Within r²SCAN, SrAu3Zn2 (Cmcm) is found to have a computed Eg of 0.00 eV.